DFT results

With B3LYP-D4/C-PCM, we obtain for the first intermediate in the aqueous cleavage of the Ge-Ge bond of GeH2(GeH3)-GeH3 (a cluster model of germanium) by OH⁻ (no further explicit waters, etchant at 1 mol/L, associative path; at this point: adduct) a germanium–germanium separation along the bond to the leaving group of 2.437 Å, a germanium–oxygen distance in the new bond of 2.043 Å and an angle between the newly bound group and the leaving group at the reaction center of 94 °.